Computed values

At the r2SCAN with spin-orbit coupling in second variation level, CeCrOsO6 (P312) shows an orbital magnetic moment of the most magnetic atom (r2SCAN) of -0.032 μB.

According to HSE06 hybrid DFT, InSbF6 (#148) has a calculated direct band gap of 4.25 eV.

According to r2SCAN+U, MoO3 (Cmcm) has a ΔEf of -1.9 eV atom⁻¹. Experimentally, MoO3 (orthorhombic, Pnma) has a formation enthalpy of -745 kJ/mol (298 K).

According to r2SCAN meta-GGA, Ti7Zr6B16 (#164) has a D_calc of 5.41 g/cm3, a decomposition energy (negative if stable) of 42 meV/atom, a cohesive energy of the solid of 6.61 eV atom⁻¹ and a DOS(EF) of 0.34 per eV per atom.

At the r2SCAN meta-GGA level, Cs2PdCl6 (Fm-3m) shows a ΔEf of -1.5 eV atom⁻¹.

At the r2SCAN+U level, Fe7O10 (#2) (remark: the magnetic order is undecided) shows a magnetic moment of 0.4 Bohr magnetons per atom.

According to r2SCAN meta-GGA, chrome carbide (#62) has a ΔEf of 0.0 eV atom⁻¹. As measured, it has a formation enthalpy of -88.8 kJ/mol, or -0.184 eV/atom (orthorhombic, 298 K).

At the r2SCANh level, BaCuScC3N6 (#173) shows a ΔEf of -0.6 eV atom⁻¹.